DFT results

CrPaO4 in #60 was studied in r2SCAN+U, where its calculated minimum direct energy gap equals 2.59 eV and its calculated fundamental gap including spin–orbit effects equals 2.35 eV.